| Formula | Case | measured | Functional | ε(0) |
|---|---|---|---|---|
| CaO | +1.6% [110] uniaxial strain, lateral dimensions fixed | unstrained CaO (Fm-3m): static permittivity = 11.95 (298 K) | r²SCAN | 14.8 |